r²SCAN run on boron carbide (Cm) finished: heat of formation = -0.1 eV/atom [observed: B4C (R-3m): formation enthalpy -71 kJ/mol, or -0.147 eV/atom (298 K)]
r²SCAN run on KSrPdH4 (I4mm) finished: ρ = 3.81 g cm⁻³, atomization energy per atom = 2.66 eV/atom, DOS at EF = 0.282 per eV per atom